First-principles data

Formula  Case  Theory  Remark  Result
dissociation of adsorbed SiHCl<sub>3</sub> into SiCl<sub>3</sub>* and H* on Si-terminated CoSi<sub>2</sub>(111) bearing 3.6 CO per nm²  in-plane cell area 1.12 nm²  r2SCAN+rVV10//rev-vdW-DF2  the same calculation in rev-vdW-DF2 missed its lab check on clean surfaces' barriers  activation energy from the adsorbed reactant 0.93 eV; TS energy vs. gas-phase reactant 0.44 eV; change in transition-state energy from the clean surface, with both energies relative to the gas 0.30 eV
reaction Ir(hfac)(CO)2* → Ir(hfac)(CO)* + CO* on Ir(211) precovered with 7.7 CO per nm²  1.82 nm² cell, hfac: hexafluoroacetylacetonate  RPBE//rev-vdW-DF2  it may split as it lands; the reactant is unbound in this method, so this means little  activation energy from the adsorbed reactant 0.25 eV